DFT results

ordered Ga0.75Al0.25P0.5Sb0.5 (Cmm2), +3% uniaxial strain along [001] | rVV10+SOC | atomic volume 25.8 Å^3/atom
NiCu3In2 (P-3m1), +1.2% biaxial strain in the (10-10) plane | r2SCAN meta-GGA | atomic volume 14.5 Å^3/atom
ordered In0.5Al0.5Se (Pnma) | DFT-LDA | atomic volume 25.1 Å^3/atom
ScSnIO6 (P312) | MS1 | calculated energy gap 1.22 eV
Mn2RuSi (F-43m) | OFR2 (remark: doubtful) | atomic volume 11.7 Å^3/atom
Na2PbGeTe2Se2 (Fmm2) | GGA-PBEsol | atomic volume 27.1 Å^3/atom
ordered NaSe0.5S0.5 (P63mc) | DFT-LDA (remark: doubtful) | directionally averaged hole effective mass (harmonic mean) 0.578 mₑ
CuGaGe (P4/nmm) | DFT-LDA | atomic volume 15.9 Å^3/atom
YSc3Hf4Ag4 (Cm) | r2SCAN meta-GGA | DOS near E_F (about ±0.4 eV) 0.806 states/eV per atom | max. Γ phonon freq. (computed cell) 228.0 cm^-1 | mixing enthalpy with respect to Cmcm ScHfAg and Cmcm YHfAg 7.865 meV per atom
Ba2Sr2CaO5 (Cm) | SevenNet-l3i5 (machine-learned potential) (remark: doubtful: the cell and its end members may not have kept one structure) | mixing enthalpy with respect to I4/m Sr4CaO5 and I4/m Ba4CaO5 26.52 meV per atom
Ti3HfAl8 (P3m1) | r2SCAN meta-GGA (remark: doubtful) | electron-phonon resistivity at 300 K 30.5 uOhm cm
ordered Zn2Sn0.5Si0.5O4 (F-43m) | optB86b-vdW (remark: doubtful) | directionally averaged hole effective mass (harmonic mean) 2.385 mₑ
InAlN2 (Pmc21), -2.4% biaxial strain in the (010) plane | r2SCAN meta-GGA | energy difference ΔE with respect to the unstrained lattice 15.47 meV per atom | average in-plane normal stress (+ tensile, − compressive) -7.979 GPa
InGa5N6 (P3m1) | r2SCAN+D3(BJ)+SOC | calculated energy gap 1.09 eV
alpha-PbO, +1.6% uniaxial strain along [100], other dimensions held | r2SCAN+rVV10 | average nearest-neighbor distance 2.318 Å | minimum first-shell distance around O 2.318 Å | maximum distance from O to its first-shell neighbors 2.329 Å
C11b Zr2Pd, +1.5% shear strain between [110] and [001] | OFR2 | DOS near E_F (about ±0.2 eV) 0.666 states/eV per atom | Fermi velocity averaged over the Fermi surface 4.322 10⁵ m/s | energy difference ΔE with respect to the unstrained lattice 0.896 meV per atom | shear component of the stress tensor 0.975 GPa
3R-TaSe2 | r2SCAN+D3(BJ) (remark: without LO-TO splitting) | highest Γ-point phonon frequency 255 cm^-1
CaLa2SnO6 (R3) | HLE16 (remark: doubtful) | directionally averaged hole effective mass (harmonic mean) 2.105 mₑ
Sn5PbSiO8 (Imm2) | MACE-MPA-0+D3(BJ) (machine-learned potential) | atomic volume 18.4 Å^3/atom
In2Ga2NAs3 (Cm) | SG4 | E_f -0.10 eV per atom
ordered Ba0.5Sr0.5LaZn2Si2 (C2/m) | GGA-PBEsol | DOS near E_F (about ±0.4 eV) 0.461 states/eV per atom | Voigt–Reuss–Hill shear modulus 45.93 GPa | Hill Young's modulus E_H 111.7 GPa | max. Γ phonon freq. (computed cell) 317.1 cm^-1 | mixing enthalpy with respect to P-3m1 BaLaZn2Si2 and P-3m1 SrLaZn2Si2 4.339 meV per atom | ν_VRH 0.216
Fr2Na3BrCl4 (Cm) | HSE06 hybrid DFT | calculated energy gap 5.54 eV
LaCu3Si (P4mm) | GGA-PBEsol | incompressibility 106 GPa
K4H3Br (Pmmm) | DFT-LDA | atomic volume 24.6 Å^3/atom